Within rev-vdW-DF2, an InMn2B2(100) slab [Cmmm, #65] (7.2 Å slab) (remark: doubtful: it includes the strain energy of another functional's geometry) is found to have an E_surf of 2.86 J m-2.

Within MACE-MPA-0 (machine-learned potential), a perovskite TiYO3(001) slab [Pnma, #62] (10.4 Å slab) is found to have an E_surf of 0.99 J m-2.

Within DFT (LDA), an InSc4N5(010) slab [Immm, #71] (4.5 Å slab) is found to have a calculated Eg^dir of 0.972 eV.

A (10-10) slab of silver subfluoride (Ag2F) [P-3m1, #164] (12.7 Å slab) was studied in DFT-PBE, where its E_surf equals 0.64 J m-2.

The Al_Ga^× defect in InAlGaN3 [P3m1, #156] (simulation box of 24 atoms) was studied in DFT-PBEsol, where its average outward displacement of the defect's nearest neighbors equals -0.034 Å and its maximum displacement of a host atom from its unrelaxed position equals 0.034 Å.

Sn3STe2 [P-3m1, #164] was studied in DFT-PBEsol, where its volume per atom equals 28.4 Å³/atom.

The V_La^× defect in Ti2LaKO6 [P4/mmm, #123] (40-atom simulation cell, with respect to the elemental phases) was studied in vdW-DF2 (remark: doubtful: it includes the strain energy of another functional's geometry), where its formation energy E_f equals 12.02 eV.

a TaCrO4(100) slab [Pmn21, #31] (4.5 Å slab) was studied in WC, where its electron affinity equals 5.04 eV.

Within PET-MAD-S 1.6 (machine-learned potential), In4AuAg3N4I4 [C2, #5] is found to have a B0 of 55 GPa.

Within SevenNet-0 (machine-learned potential), a Tl2Au(101) slab [I4/mcm, #140] (8.9 Å slab) is found to have an E_surf of 0.19 J m-2.

The (001) surface of MoAl12 [Im-3] (11.3 Å film) was studied in optB88-vdW (remark: doubtful: the k-mesh, or the interpolation on it, may be too coarse), where its density of electronic states g(E) within roughly 0.2 eV on either side of the Fermi level equals 0.438 states/eV per atom.

Within DFT (LDA), GeBi2Se2Te2 [R3m, #160] (remark: doubtful: the gap is so narrow that the bands may be inverted) is found to have a me* of 0.14 m_0.

Within DFT (LDA), CuAl2-type CrSb2 [I4/mcm, #140] (remark: doubtful: it includes the strain energy of another functional's geometry) is found to have a ΔEf of 0.20 eV/atom.

The (110) surface of chalcopyrite AgAlSe2 [I-42d] (6.4 Å film) was studied in DFT-r2SCAN, where its electron affinity equals 4.16 eV.

The Pt_Se^× defect (next to 2 Pd and 1 Se) in PdPtSe2S2 [P-1, #2] (simulation box of 24 atoms) was studied in rev-vdW-DF2, where its average outward displacement of the defect's nearest neighbors equals -0.118 Å and its maximum displacement of a host atom from its unrelaxed position equals 0.220 Å.

A neutral Mg vacancy (site 1 of 2) in Mg3ZnO4 [R-3m] (32-atom cell) was studied in WC (remark: doubtful: the moment doesn't fit the electron count, so bands are partly filled on this k-mesh), where its total magnetic moment per cell equals 0.789 Bohr magnetons and its highest spin moment of any atom equals 0.180 Bohr magnetons.